First-principles data

## ceria (CeO2), Er_Ce, at chemical potentials of 0 eV (Er) and 0 eV (Ce) with respect to the elemental reference phases
r²SCAN with HSE06 band edges results
remark: the guest's 4f shell is frozen; not checked against measurements
formation energy at the VBM for charge state +2: 0.54 eV
formation energy at the VBM for charge state +1: 1.40 eV
formation energy at the VBM for charge state -1: 3.28 eV
defect formation energy at mid-gap: 1.47 eV

## tetragonal MgSe2Zn in P-4m2, Sb_Mg, alloy with ordered site occupancies, growth conditions best suited to forming the defect, μ_Sb − μ_Sb(elemental) = 0 eV, μ_Mg − μ_Mg(elemental) = -2.46 eV
r²SCAN+rVV10 with HSE06 band edges results
remark: not checked against measurements
formation energy at the VBM for charge state +2: -0.74 eV
formation energy at the VBM for charge state +1: -0.15 eV
formation energy at the VBM for charge state 0: 1.93 eV
formation energy at the VBM for charge state -1: 4.68 eV
defect formation energy at mid-gap: 1.32 eV

## rock-salt PbSe, H_Se, dopant-favourable growth limit, (Δμ_H, Δμ_Se) = (-0.71, -1.33) eV with respect to the elements
r²SCAN+rVV10 with HSE06 band edges results
remark: not checked against measurements
formation energy at the VBM for charge state +1: 1.46 eV
defect formation energy at mid-gap: 1.82 eV

## fluorite CaF2, Pb_Ca, Δμi = 0 for all elements, relative to the elemental phases
HSE06 hybrid DFT results
remark: not checked against measurements
formation energy at the VBM for charge state -4: 40.26 eV

## cubic Sc2O3 in Ia-3, Fe on Sc's site, on the 8a site with 6 O neighbours at a mean 2.12 Å, in the growth that favours it most, with chemical potentials relative to the elements of -2.59 eV for Fe and -8.01 eV for Sc
r²SCAN with HSE06 band edges results
remark: not converged with the cell's size; not checked against measurements
formation energy at the VBM for charge state -2: 9.64 eV

## cubic AlGa3P4 in P-43m, Ta_Al, alloy with ordered site occupancies, growth conditions best suited to forming the defect, μ_Ta − μ_Ta(elemental) = -1.85 eV, μ_Al − μ_Al(elemental) = -1.29 eV
r²SCAN with HSE06 band edges results
remark: not checked against measurements
formation energy at the VBM for charge state +2: 1.58 eV
formation energy at the VBM for charge state +1: 2.06 eV
formation energy at the VBM for charge state 0: 3.01 eV
formation energy at the VBM for charge state -1: 5.23 eV
defect formation energy at mid-gap: 3.01 eV

## orthorhombic CN4Si2 in Aea2, Br_N, on the 8b position, coordinated by 1 C at 1.21 Å on average, with μ_Br = -1.08 eV and μ_N = 0 eV relative to the elemental phases
r²SCAN with HSE06 band edges results
remark: the host itself is unstable; the chemical potentials are unsure; not converged with the cell's size; not checked against measurements
formation energy at the VBM for charge state +2: 2.09 eV
formation energy at the VBM for charge state +1: 2.69 eV
formation energy at the VBM for charge state 0: 3.22 eV
defect formation energy at mid-gap: 3.22 eV

## triclinic Ge4SSe3 in P-1, Y_Ge, ordered-alloy host, defect on the 2i Wyckoff position with 1 S and 2 Se neighbours (mean distance 2.53 Å), growth extreme that favours the defect, μ_Y − μ_Y(elemental) = -5.18 eV, μ_Ge − μ_Ge(elemental) = 0 eV
r²SCAN+rVV10 with HSE06 band edges + a hydrogenic model with r²SCAN's band mass results
remark: not converged with the cell's size; not checked against measurements
formation energy at the VBM for charge state 0: 2.04 eV

## monoclinic Al3N4Y in Cm, K_Al, ordered alloy, Wyckoff position 2a, neighbors: 4 N, mean distance 1.95 Å, optimal growth conditions for incorporation on this site, element-referenced chemical potentials K: 0 eV, Al: -2.23 eV
r²SCAN with HSE06 band edges results
remark: a lower state may be missing; the host itself is unstable; the chemical potentials are unsure; not checked against measurements
formation energy at the VBM for charge state 0: 4.74 eV

## tetragonal AlInP2 in P-4m2, Cu_Al, dopant-favourable growth limit, (Δμ_Cu, Δμ_Al) = (-0.08, -1.28) eV with respect to the elements
r²SCAN with HSE06 band edges results
remark: the defect may not keep this charge in a larger cell; an unsure finite-size correction; not checked against measurements
formation energy at the VBM for charge state +4: 2.63 eV

## 2H-MoTe2, Bi_Mo, dopant-favourable growth limit, (Δμ_Bi, Δμ_Mo) = (-0.67, -0.92) eV with respect to the elements
r²SCAN+rVV10 with HSE06 band edges results
remark: not checked against measurements
formation energy at the VBM for charge state +1: 3.03 eV
formation energy at the VBM for charge state 0: 3.43 eV
formation energy at the VBM for charge state -1: 4.03 eV
formation energy at the VBM for charge state -2: 4.95 eV
formation energy at the VBM for charge state -3: 6.27 eV
defect formation energy at mid-gap: 3.43 eV

## rhombohedral LaAlO3 in R-3c, interstitial P, in the growth that favours it most, with chemical potentials relative to the elements of -0.06 eV for P
r²SCAN with HSE06 band edges results
remark: a lower state may be missing; not checked against measurements
formation energy at the VBM for charge state +3: -1.24 eV
formation energy at the VBM for charge state +2: 1.96 eV
formation energy at the VBM for charge state +1: 4.79 eV
formation energy at the VBM for charge state 0: 9.13 eV
formation energy at the VBM for charge state -1: 12.18 eV
defect formation energy at mid-gap: 6.73 eV

## cubic Al8As7Sb in F-43m, Ti_Al, ordered alloy, 16e Wyckoff site, 4-fold As coordination, average bond length 2.48 Å, defect-favouring growth limit, μ_Ti = -1.11 eV and μ_Al = -0.23 eV referenced to the pure elements
r²SCAN with HSE06 band edges results
remark: not checked against measurements
formation energy at the VBM for charge state +1: 0.90 eV
formation energy at the VBM for charge state 0: 1.59 eV
formation energy at the VBM for charge state -1: 3.06 eV
defect formation energy at mid-gap: 1.59 eV

## Si2ON2 in Cmc21, Pb on Si's site, in the growth that favours it most, with chemical potentials relative to the elements of 0 eV for Pb and -1.69 eV for Si
r²SCAN with HSE06 band edges results
remark: not converged with the cell's size; not checked against measurements
formation energy at the VBM for charge state -1: 9.43 eV

## cubic Al3InP4 in P-43m, Mg_i, ordered compound, μi set to the pure elements
HSE06 hybrid DFT results
remark: a lower state may be missing; the guest may have taken a host atom's site; not checked against measurements
formation energy at the VBM for charge state 0: 2.97 eV

## α-Ga2O3 in R-3c, Pd_i, dopant-favourable growth limit, μ_Pd − μ_Pd(elemental) = 0 eV
r²SCAN with HSE06 band edges results
remark: a lower state may be missing; the defect may not keep this charge in a larger cell; not checked against measurements
formation energy at the VBM for charge state -1: 12.24 eV

## cristobalite-like GeSe2 in I-42d, Ni_Ge, dopant-favourable growth limit, (Δμ_Ni, Δμ_Ge) = (-0.5, -0.33) eV with respect to the elements
r²SCAN+rVV10 with HSE06 band edges results
remark: a lower state may be missing; an unsure finite-size correction; not checked against measurements
formation energy at the VBM for charge state -4: 9.10 eV

## tausonite (O3SrTi), Pt_i, dopant-favourable growth limit, μ_Pt − μ_Pt(elemental) = 0 eV
r²SCAN with HSE06 band edges + a polaron self-interaction correction results
remark: a lower state may be missing; not checked against measurements
formation energy at the VBM for charge state +1: 3.20 eV

## zircon-type O4SiZr, W_Si, dopant-favourable growth limit, (Δμ_W, Δμ_Si) = (-0.04, -3.04) eV with respect to the elements
r²SCAN with HSE06 band edges results
remark: an unsure finite-size correction; not checked against measurements
formation energy at the VBM for charge state -4: 25.95 eV

## galena (PbS), erbium substitutional on lead, growth conditions chosen to minimise the dopant's formation energy, chemical potentials of -3.95 eV (Er) and 0 eV (Pb) referenced to the elements
r²SCAN+rVV10 with HSE06 band edges results
remark: the guest's 4f shell is frozen; not checked against measurements
formation energy at the VBM for charge state +1: -0.60 eV
defect formation energy at mid-gap: -0.20 eV

## orthorhombic Sb2Se3 in Pnma, B on Se's site, on the 4c site with 5 Sb neighbours at a mean 3.00 Å, with the pure elements as reservoirs
HSE06 hybrid DFT results
remark: a lower state may be missing; an unsure finite-size correction; not checked against measurements
formation energy at the VBM for charge state +5: -1.16 eV